Compound	Symmetry	Method	Formation energy [eV per atom]
monoclinic Tl2BaNbBr8 (thallium barium niobium bromide)	#10	r2SCAN+rVV10	-1.32
Ca2PtB10	Pbam	r²SCAN	-0.50
monoclinic BaAgMgF6 (barium silver magnesium fluoride)	#12	r²SCAN	-3.08
tetragonal K4LiNp3O12 (potassium lithium neptunium oxide)	#139	r2SCAN+U	-2.65